SiO2 (amorphous, surface OH: 4.1 nm⁻²), band of the Si-O stretch of OH bonded to Si (the lower in wavenumber of 2 such; 2 modes per cell) at the reacting site after the step O-H* + SiMe3(OMe) → O-SiMe2(OMe)* + CH4, cell area 1.5 nm² by DFT-PBEsol (remark: not checked against measurements; one small patch, and a learned potential made the glass; the product may have lower forms; rough, from few k-points) → infrared intensity per cell, sum of the two in-plane polarizations 620 km/mol